First-principles data

1. Cd2ZnS2Te in P3m1, no. 156: HSE06 hybrid DFT (remark: doubtful: it includes the strain energy of another functional's geometry) formation enthalpy -0.73 eV atom⁻¹
2. Pt2PdSe6 in P-31m: HSE06+D3(BJ) (remark: doubtful: it includes the strain energy of another functional's geometry) formation enthalpy -0.41 eV atom⁻¹
3. Cd2Zn4S3Se3 in Cm: PET-MAD-S 1.6 (machine-learned potential) formation enthalpy -0.88 eV atom⁻¹
4. ZrTeSe in Cm, no. 8: vdW-DF3-opt2 formation enthalpy -1.05 eV atom⁻¹
5. TiTaGe in P-62m: optPBE-vdW formation enthalpy -0.44 eV atom⁻¹
6. LaCoC2 in Cc, no. 9: DFT (PBEsol) formation enthalpy -0.34 eV atom⁻¹
7. BeZnHg3Te5 in P1, no. 1: r2SCAN meta-GGA formation enthalpy -0.31 eV atom⁻¹
8. Si5C3 in I-42m, no. 121: rev-vdW-DF2 formation enthalpy 0.07 eV atom⁻¹
9. TiAu8 in I4/mmm, no. 139: PET-OMat-S (machine-learned potential) formation enthalpy -0.13 eV atom⁻¹
10. La4Y6Pd3Pt in P1: DFT (PBEsol) formation enthalpy -0.55 eV atom⁻¹
11. Co4NiSi10 in I4/mmm, no. 139: rev-vdW-DF2 (remark: doubtful: it includes the strain energy of another functional's geometry) formation enthalpy -0.46 eV atom⁻¹
12. Ca2BiF in P2_1/c, no. 14: DFT-LDA (remark: doubtful: it includes the strain energy of another functional's geometry) formation enthalpy -2.15 eV atom⁻¹
13. Sr2Pt2GaAl in Ibam: DFT (PBEsol) formation enthalpy -0.81 eV atom⁻¹
14. PdPtAg7 in P-6, no. 174: PET-OMAD-S (machine-learned potential) formation enthalpy 0.04 eV atom⁻¹
15. YScCuS2Te2O14 in P1: optPBE-vdW (remark: doubtful: it includes the strain energy of another functional's geometry) formation enthalpy -1.93 eV atom⁻¹
16. ScCuIn in P6_3/mmc, no. 194: HSE06 hybrid DFT (remark: doubtful: it includes the strain energy of another functional's geometry) formation enthalpy -0.39 eV atom⁻¹
17. IrBiSe in P2_13, no. 198: PET-OMAD-S+D3(BJ) (machine-learned potential) formation enthalpy -0.30 eV atom⁻¹
18. Sr2Nb2O7 in Cmcm: r2SCAN meta-GGA formation enthalpy -3.25 eV atom⁻¹
19. CaFe3O4 in Pm-3m, no. 221: AM05 (remark: doubtful: it includes the strain energy of another functional's geometry) formation enthalpy -1.21 eV atom⁻¹
20. Sc2V3O8 in C2/m, no. 12: DFT (PBEsol) formation enthalpy -2.86 eV atom⁻¹
21. NaClF2 in R-3m: DFT (PBEsol) formation enthalpy -1.65 eV atom⁻¹
22. GaAl2N3 in P31m: r2SCAN meta-GGA formation enthalpy -1.35 eV atom⁻¹
23. Ge5Si in P31m, no. 157: r2SCAN meta-GGA formation enthalpy 0.02 eV atom⁻¹
24. chalcopyrite AgTlS2: BEEF-vdW formation enthalpy -0.17 eV atom⁻¹